Calculated properties

Rb2PuBr2Cl4 [C2/m] was studied in r2SCAN+U, where its mean energy of the filled bromine 4p states measured from the valence band edge equals -1.01 eV, its number of electrons in occupied 3p states per Cl atom equals 5.4 and its mean energy of the filled chlorine 3p states measured from the valence band edge equals -1.63 eV. Within r2SCAN+rVV10, Pd3PtIn2Te6 [P-3m1] is found to have an elastic constant C11 of 106 GPa, an elastic constant C12 of 38.2 GPa, an elastic constant C13 of 35.3 GPa, an elastic constant C33 of 57.4 GPa, an elastic constant C44 of 25.1 GPa and an elastic constant C14 of 14.6 GPa. Within r2SCAN+rVV10, C12H8Cl2N4Ni [P21/c] is found to have an elastic constant C44 of 5.3 GPa, an elastic constant C55 of 5.4 GPa, an elastic constant C66 of 4.4 GPa, an elastic constant C15 of 2.0 GPa, an elastic constant C25 of 1.4 GPa and an elastic constant C35 of 8.3 GPa. Within DFT-r2SCAN, V2Rh3Zn [P4/mmm] is found to have a net magnetization of 0.00 μB/atom. Within r2SCAN+U, MnZrO3 [P63cm] is found to have a magnetization of 0.32 T. Ni5Ir [Amm2] was studied in DFT-r2SCAN, where its number of electrons in occupied 3d states per Ni atom equals 8.8, its nickel 3d band centre (filled states only, Fermi level at zero) equals -2.32 eV, its number of electrons in occupied 5d states per Ir atom equals 8.0 and its iridium 5d band centre (filled states only, Fermi level at zero) equals -3.90 eV. Within r2SCAN+U, Fe4OF7 [Cmc21] is found to have a TCW of -381 K and a width of the magnon spectrum of 51 meV. Within DFT-r2SCAN, Ba5Mg4In4 [I4/m] is found to have a net magnetization of 0.05 μB/atom.